Calculated properties

Sr3Rh4Zn2 (C2/m)
functional: DFT (PBEsol)
elastic Debye temperature: 261.8 K

silver zinc fluoride Ag2ZnF5 (Cmcm)
functional: r²SCAN+D3(BJ)
volume: 15.2 Å³ per atom